Formula; Space group; System; Functional; Remark; Result
clean Cu(111); -; "surface Cu atom (bonded to 9 Cu, and to I of the adsorbate; level with the adsorbate-free surface's top heavy atom; one of 3 alike) beside reacted HI (split into I (on Cu) and H (on Cu)), surface coverage 1.14 nm⁻²"; r2SCAN on r2SCAN+rVV10 geometries; other products may be lower; "Cu Bader charge (ground state) 0.06 e; atoms-in-molecules (AIM) charge on Cu with the core vacancy present and its charge counted 0.56 e"
splitting of chemisorbed SiClF2 into adsorbed SiClF and a fluorine adatom on Si-terminated C54-type TiSi2(111); -; -; rev-vdW-DF2; this method missed its lab check; intrinsic activation energy of the surface step, from the adsorbed reactant 0.44 eV
rutile MgF2; P42/mnm; Fe on Mg's site; DFT (r2SCAN); -; "nearest-neighbour distance dNN of Fe (neighbour: F), charge -1 2.11 angstrom; magnitude of the Fe displacement from its lattice site for defect charge -1 0.00 angstrom"
bcc Mo(110)/Si (3.6 atoms/nm²)/bcc Mo(110) interface; -; layers listed bottom to top, close-packed directions aligned; r2SCAN + Landauer transport; "this method missed its lab check on sharp joins of pure metals; an idealized interface"; "AR 0.558 fΩ m²; average electron reflection coefficient 39.2 %; conductance per area from the Landauer formula 0.7033 ×10¹⁵ S/m²"